{"compound": "zinc-blende ZnS", "space_group": "F-43m", "system": "Ge on S's site, with the pure elements as reservoirs", "method": "rev-vdW-DF2 with HSE06 band edges", "remark": "not checked against measurements", "formation energy (E_F = E_g/2) [eV]": 4.30, "q minimizing the formation energy E_f(q) at E_F = E_g/2 above the VBM [e]": 0.00}